DFT results

Within optB88-vdW, hexagonal MgFBr in No. 194 is found to have a directionally averaged hole effective mass (harmonic mean) of 1.713 mₑ.

Within DFT (PBEsol), alpha-Ta2C is found to have a DOS within ~0.2 eV of E_F of 0.234 states/eV per atom and a Fermi velocity averaged over the Fermi surface of 4.383 10⁵ m/s.

PbHfO3 in Amm2 (+2.4% biaxial strain in the (100) plane) was studied in GLLB-SC, where its directionally averaged hole effective mass (harmonic mean) equals 0.698 mₑ.

Within DFT (PBEsol), orthorhombic Ti3Mn3InP in No. 38 (on the lattice of Ti3Mn3InAs) (remark: doubtful) is found to have a nearest-neighbor distance averaged over all atoms of 2.514 Å and an average distance from the P site to its 12 nearest neighbors of 2.735 Å.

Within DFT (PBEsol), monoclinic Fe2InP in No. 4 (-0.8% biaxial strain in the (100) plane) is found to have a V/N of 13.4 A^3/atom.

Within DFT (PBE), orthorhombic PbRuO3 in No. 74 is found to have a computed band-gap energy of 0.00 eV.

TaPtTe4 in P2/m was studied in LAK, where its DOS within ~0.2 eV of E_F equals 0.544 states/eV per atom.

orthorhombic TiNbGe2Si2 in No. 22 was studied in PET-OMAD-S (machine-learned potential), where its formation enthalpy equals -0.56 eV atom⁻¹.

Within TPSS, rhombohedral Al2TeSe in No. 160 is found to have a m_e* of 0.38 mₑ.

monoclinic BaSrCd4Si4 in No. 8 (+3% biaxial strain in the (001) plane, other dimensions held) was studied in DFT (PBEsol), where its strain energy equals 16.39 meV per atom and its average in-plane stress (tensile positive) equals 3.636 GPa.

cubic Co in No. 225 was studied in revTPSS, where its net magnetic moment μ equals 1.70 μB per atom. As measured, it has a saturation moment per atom of 1.7 μB (fcc, approximate value).

tetragonal ZnHgI4 in No. 115 (-1.6% uniaxial strain along [100]) was studied in PBE+D3(BJ), where its computed smallest direct gap equals 1.534 eV.